[r²SCAN+rVV10] slab model of the tetragonal Hf0.5Zr0.5O2 (112) surface (P42/nmc, free-standing, 8 cation layers), indexing cell 3.6 × 3.6 × 5.2 Å, alternate-plane Hf/Zr order, substitution per face: 2 × (2 F for one O) per 37 Å² (remark: not checked against measurements): magnitude of the in-plane relative cation–anion displacement in the middle of the slab = 0.059 Å, magnitude of the out-of-plane cation–anion polar displacement at the film center = 0.001 Å